With GGA-PBEsol, we obtain for randomly placed Cl atoms on Si sites in TiSi2 in Fddd (11.9 per 100 lattice sites, or 18% of the Si sites) a typical distance from Cl to the nearest Cl of 2.87 Å, a typical distance from Cl to the nearest Ti of 2.45 Å, a typical distance from Cl to the nearest Si of 2.71 Å, a typical distance from Ti to the nearest Ti of 3.12 Å, a typical distance from Ti to the nearest Si of 2.55 Å and a typical distance from Si to the nearest Si of 2.46 Å.